{"compound": "δ-AuSn", "space_group": "P63/mmc", "method": "SOGGA", "lowest optical phonon at the zone centre (negative if imaginary) [cm⁻¹]": 56.11}
{"compound": "AgScSe2", "space_group": "R-3m", "method": "r²SCAN", "lowest optical phonon at the zone centre (negative if imaginary) [cm⁻¹]": 47.71}